Simulation summary

compound, system, theory, remark, result
Cr at the bcc Mo Σ11 (113)[11̄0] symmetric tilt boundary, one solute atom per 0.99 nm², PBEsol, the same calculation in r2SCAN missed its lab check, "E_seg at the most favorable segregation site, relative to a substitutional site in bulk Mo (negative if bound) -0.80 eV"
"Ag at the Mo/TaN coincidence phase boundary, (110) plane of Mo against the N-terminated (0001) plane of WC-type TaN", "substituting on the most compressed Mo site, one solute atom per 1.05 nm², matched at 15:14 surface cells, rotated by 0.4°, TaN strained by 1.4% and -0.7%", r²SCAN, "not checked against measurements; an idealized interface, with no sites tried inside the TaN", segregation energy relative to a substitutional site in bulk Mo (negative = favorable segregation) 0.32 eV
Pb at the coincidence boundary between Mo (001) and TiN (001), "substituting for Mo 1.2 Å from the interface plane, one solute atom per 0.79 nm², matched at 8:9 surface cells, rotated by 45°, TiN strained by -0.7% and -0.7%", r²SCAN, "not checked against measurements; an idealized interface, with no sites tried inside the TiN", segregation energy relative to a substitutional site in bulk Mo (negative = favorable segregation) -1.18 eV
zirconium segregated at the Mo(110)∥Si-terminated 3C-SiC(111) coincidence interface, "one solute atom per 0.84 nm², matched at 6:5 surface cells, rotated by 19.5°, SiC strained by 2.3% and 0.2%", PBEsol, "not checked against measurements; an idealized interface, with no sites tried inside the SiC", "E_seg at the most favorable segregation site, relative to a substitutional site in bulk Mo (negative if bound) -0.84 eV"
Zn segregant at the coincidence interface between Mo(110) and β-Si₃N₄(0001), "one solute atom per 1.05 nm², matched at 15:2 surface cells, rotated by 19.5°, Si3N4 strained by 3.6% and 1.5%", PBEsol, "not checked against measurements; an idealized interface, with no sites tried inside the Si3N4", "E_seg at the most favorable segregation site, relative to a substitutional site in bulk Mo (negative if bound) -0.68 eV"
"Zn at the Mo/SiO₂ coincidence phase boundary, (110) plane of Mo against the O-terminated (0001) plane of α-quartz SiO₂", "one solute atom per 1.19 nm², matched at 17:6 surface cells, rotated by 4.7°, SiO2 strained by -0.9% and -4.3%", RPBE, "not checked against measurements; an idealized interface, with no sites tried inside the SiO2; the partner has distorted", "E_seg at the most favorable segregation site, relative to a substitutional site in bulk Mo (negative if bound) -0.81 eV"
tin at the Mo(110)//bcc Ta(110) coincidence interphase boundary, "one solute atom per 0.63 nm², matched at 9:8 surface cells, rotated by 19.5°, Ta strained by 1.1% and 1.1%", RPBE, "not checked against measurements; an idealized interface, with no sites tried inside the Ta; an atom of the conductor has entered the other material", "E_seg at the most favorable segregation site, relative to a substitutional site in bulk Mo (negative if bound) -0.06 eV"